Crystal & Space group & Case & Theory & Remark & Result \\
\hline
aluminium & Fm-3m, cubic & Ti–Ti solute pair (both atoms on Al lattice sites), supercell size: 108 sites & r2SCAN & this method missed its lab check on indium's pairs in Cu and Ag & binding energy of the lowest-energy configuration found (positive = attractive) 0.149 eV \\
single Mn atom on freestanding pristine monolayer 1T-HfSe$_{2}$ & - & - & HSE06+rVV10 on r2SCAN+rVV10 geometries & the same calculation in r2SCAN+rVV10 missed its lab check; may not be converged & −ΔE$_{ads}$ at the most stable site, relative to the free atom 1.67 eV; energy at the penetration transition state, referenced to the free atom 0.64 eV \\
copper & Fm-3m, cubic & H-N interstitial pair, supercell size: 108 sites & r2SCAN & not checked against measurements & binding energy of the lowest-energy configuration found (positive = attractive) 0.005 eV \\
single Sr atom on freestanding h-BN monolayer with a 21.8° tilt grain boundary of pentagon-heptagon (5-7) pairs containing B-B bonds & - & - & RPBE on r2SCAN+rVV10 geometries & the same calculation in r2SCAN+rVV10 missed its lab check & −ΔE$_{ads}$ at the most stable site, relative to the free atom -0.21 eV; energy at the penetration transition state, referenced to the free atom 6.40 eV; energy of the most strongly bound site measured from the adatom state on the pristine sheet 0.08 eV; transition-state energy for passing through the sheet, relative to an adatom on the pristine sheet 6.27 eV \\
Ga adatom on free-standing graphene with a divacancy having 4 edge C atoms substituted by O & - & - & rev-vdW-DF2 on r2SCAN+rVV10 geometries & the same calculation in r2SCAN+rVV10 missed its lab check & −ΔE$_{ads}$ at the most stable site, relative to the free atom 1.20 eV; energy at the penetration transition state, referenced to the free atom 0.73 eV; energy of the most strongly bound site measured from the adatom state on the pristine sheet -0.18 eV; transition-state energy for passing through the sheet, relative to an adatom on the pristine sheet 1.75 eV \\
one W atom on free-standing graphene with a divacancy whose 4 rim atoms are replaced by N & - & - & rev-vdW-DF2 on r2SCAN+rVV10 geometries & the same calculation in r2SCAN+rVV10 missed its lab check & −ΔE$_{ads}$ at the most stable site, relative to the free atom 7.87 eV; energy at the penetration transition state, referenced to the free atom -7.31 eV; energy of the most strongly bound site measured from the adatom state on the pristine sheet -7.19 eV; transition-state energy for passing through the sheet, relative to an adatom on the pristine sheet -6.63 eV \\
one Bi atom on free-standing monolayer 1T-PtSe2 with one Pt vacancy & - & - & r2SCAN+rVV10 & this method missed its lab check; a much deeper state that heals the lattice may be missing & −ΔE$_{ads}$ at the most stable site, relative to the free atom 3.41 eV; most favorable site energy measured from bulk bismuth -0.86 eV; energy of the most strongly bound site measured from the adatom state on the pristine sheet -2.63 eV \\
one Co atom on free-standing monolayer 1T-PtSe2 with two Se vacancies, one in each face and as close as they can be & - & - & HSE06+rVV10 on r2SCAN+rVV10 geometries & the same calculation in r2SCAN+rVV10 missed its lab check & −ΔE$_{ads}$ at the most stable site, relative to the free atom 3.95 eV; energy at the penetration transition state, referenced to the free atom -3.21 eV; energy of the most strongly bound site measured from the adatom state on the pristine sheet -2.29 eV; transition-state energy for passing through the sheet, relative to an adatom on the pristine sheet -1.55 eV \\
Si/graphene (single atom, free-standing sheet, C₆-ring vacancy with its 6 edge atoms replaced by N) & - & - & rev-vdW-DF2 on r2SCAN+rVV10 geometries & barely checked against measurements & energy required to remove the atom from its most stable site to the free-atom state 5.21 eV \\
single H atom on a pristine freestanding hexagonal SiO$_{2}$ bilayer & - & - & RPBE-D3(0) on r2SCAN+rVV10 geometries & barely checked against measurements & energy required to remove the atom from its most stable site to the free-atom state 0.12 eV; energy relative to ½ H2 (at its deepest site) 2.16 eV \\
one Ru atom on free-standing monolayer h-BN with a four-atom hole (one N and its three neighbours) whose 6 rim atoms are replaced by O & - & - & rev-vdW-DF2 on r2SCAN+rVV10 geometries & the same calculation in r2SCAN+rVV10 missed its lab check & −ΔE$_{ads}$ at the most stable site, relative to the free atom 0.95 eV; energy of the most strongly bound site measured from the adatom state on the pristine sheet 0.20 eV \\
one Cs atom on free-standing graphene with a hexavacancy (one ring removed) & - & - & rev-vdW-DF2 on r2SCAN+rVV10 geometries & the same calculation in r2SCAN+rVV10 missed its lab check & −ΔE$_{ads}$ at the most stable site, relative to the free atom 3.28 eV; energy at the penetration transition state, referenced to the free atom -2.83 eV; energy of the most strongly bound site measured from the adatom state on the pristine sheet -1.75 eV; transition-state energy for passing through the sheet, relative to an adatom on the pristine sheet -1.30 eV \\
single Al atom on unsupported pristine monolayer hexagonal BN at 2% equibiaxial tensile strain & - & - & RPBE on r2SCAN+rVV10 geometries & the same calculation in r2SCAN+rVV10 missed its lab check & −ΔE$_{ads}$ at the most stable site, relative to the free atom -0.04 eV; energy at the penetration transition state, referenced to the free atom 5.64 eV \\
single Ir atom on freestanding pristine monolayer 1T-HfS$_{2}$ & - & - & HSE06+rVV10 on r2SCAN+rVV10 geometries & the same calculation in r2SCAN+rVV10 missed its lab check & −ΔE$_{ads}$ at the most stable site, relative to the free atom 4.78 eV \\
single Mo atom on free-standing monolayer 1H-WSe$_{2}$ with a single W vacancy & - & - & r2SCAN+rVV10 & this method missed its lab check & −ΔE$_{ads}$ at the most stable site, relative to the free atom 11.99 eV; energy at the penetration transition state, referenced to the free atom -3.94 eV; most favorable site energy measured from bulk molybdenum -6.00 eV; energy relative to bulk Mo at the transition state for passing through 2.05 eV; energy of the most strongly bound site measured from the adatom state on the pristine sheet -11.26 eV; transition-state energy for passing through the sheet, relative to an adatom on the pristine sheet -3.22 eV \\
single Pb atom on freestanding pristine monolayer 1T-HfS$_{2}$ & - & - & rev-vdW-DF2 on r2SCAN+rVV10 geometries & the same calculation in r2SCAN+rVV10 missed its lab check & −ΔE$_{ads}$ at the most stable site, relative to the free atom 2.17 eV \\